r2SCAN gives a Zn atom (bonded to 3 O; 3.45 Å from the defect) at interstitial H (charge -1; as H on metal; nearest metals In at 1.9 Å, In at 2.1 Å, Ga at 3.1 Å, Zn at 3.3 Å and Zn at 3.5 Å) in InGaZnO₄ (amorphous, low density, 5.24 g/cm³) (remark: not checked against measurements; a learned potential made the glass; usually not the lowest form at this charge; without the cell's charged background, about 0.2 eV higher per unit of positive charge; with the core hole its sign may differ) a Zn 1s XPS binding energy shift (initial-state approximation) referenced to the mean of all Zn sites in the defect-free film of 0.22 eV and a Zn 1s BE shift (initial state only, same atom, defective minus pristine) of 0.02 eV.

transition-state theory on rev-vdW-DF2//r²SCAN+rVV10 predicts that the reaction O-[C3H9Si]* + AlEt3 → O-AlEt2* + [C3H9Si]Et (AlEt3 = triethylaluminium) at a full inhibitor layer of (dimethylamino)trimethylsilane (bound by SiMe3(NMe2) + H* → SiC3H9* + C2H7N; 2.8 per nm²) on amorphous SiO₂ surface bearing 4.1 OH groups per nm² (10 Pa gas pressure, 1.45 nm² cell) (remark: not checked against measurements; one patch of a glass that a learned potential made; the slab has a lower form; with estimated vibrations) has a decadic logarithm of the rate coefficient in s⁻¹ for reaction out of the adsorbed state at 250 °C of -8.3.